- AlN(0001), with OH on three in four of the top Al atoms and H2O on the rest, surface O atom (bonded to 2 H and Al; donating 2 H bonds to O; level with the adsorbate-free surface's top heavy atom; one of 2 alike) beside reacted SiH2Cl2 (split into ClH2Si (on O) and Cl (with no bond to the surface)), coverage 1.00 per nm²: r²SCAN ΔSCF on r²SCAN+rVV10 geometries (remark: its lab check passed, but had no case like this; the slab has an unscreened polarization field; the surface is metastable, as it has a lower form; the slab's own field lowers the top's lines by roughly 0.55 eV against the substrate's; other products may be lower) core-level O 1s binding energy (from the vacuum level of the adsorbate-free surface, calibrated to one measured line) 538.12 eV
- scission of surface-bound CH3C into surface-bound CH3 and a carbon adatom on the Al termination of Ni2Al3(10-11): harmonic transition-state theory on RPBE//rev-vdW-DF2 log10 of the forward rate constant in s⁻¹ (200 °C) -5.3, log10 of the forward rate constant in s⁻¹ (300 °C) -2.1, log10 of the forward rate constant in s⁻¹ (400 °C) 0.2, log10 of the backward rate constant in s⁻¹ (300 °C, per site at unit coverages) -3.1
- N2O/Rh(111) (methylcyclopentadienyl precoverage 1.9 nm⁻²), 1.57 nm² cell: r²SCAN+rVV10//rev-vdW-DF2 (remark: the same calculation in rev-vdW-DF2 missed its lab check on clean surfaces; the slab's lower magnetic state isn't used) adsorption energy (negative if bound) -1.02 eV
- monoclinic hafnium(IV) oxide, Sc_Hf-Cu_i, charge +1, spin 1/2, about C1 symmetry, nucleus: Sc with 7 O at 2.05 to 2.33 Å and 1 Cu at 2.51 Å, part of the defect, 2.51 Å from the atom with the most spin: r²SCAN on HSE06 geometries net spin on the atom (in its Voronoi cell) -0.005 electrons